r2SCAN predicts that Mg5Zr4 (space group I4/mmm, No. 139) (+2% biaxial strain in the (110) plane) has an a-axis length of 9.809 Å, a lattice parameter c of 4.340 Å, a mass per unit volume of 3.872 g cm⁻³, a ⟨d_NN⟩ of 3.107 Å, a minimum distance from Zr to its nearest neighbors of 3.083 Å and a longest Zr bond length in the first coordination shell of 3.331 Å.

PBEsol gives AuCuO (space group P21/m, No. 11) (+1% biaxial strain in the (100) plane) an elastic strain energy of 0.348 meV per atom and an average in-plane stress (σ_xx + σ_yy)/2 (tensile > 0) of 0.408 GPa.

SCAN0 gives BaSnO3 (space group R-3) (at 10 GPa) a computed minimum vertical band gap of 6.307 eV. In experiments on BaSnO3 (cubic perovskite, Pm-3m) at ambient pressure, the smallest direct gap is 3.5 eV (approximate).

SevenNet-0 (machine-learned potential) predicts that Ba4SrMgN2Bi2 (space group Cmmm, No. 65) has a frequency of the lowest Γ-point optical mode (negative values denote imaginary frequencies) of 27.96 cm⁻¹.

LDA predicts that WAs2 (space group C2/m, No. 12) has a mean density of states in a window of roughly ±0.2 eV centred on E_F of 0.382 states/eV per atom.

PBEsol gives Ir3Co4Rh (space group P4mm, No. 99) (at 6 GPa) an atomic volume of 12 Å3/atom.

optPBE-vdW predicts that In4AlGa5As8Bi2 (space group C2) (+2.25% shear strain between [010] and [100]) has an elastic strain energy of 1.467 meV per atom and a σ_shear of 0.747 GPa.

TASK gives Cd4SSe2Te (space group P-4m2) a m_h* (harmonic average over directions) of 0.368 m_e.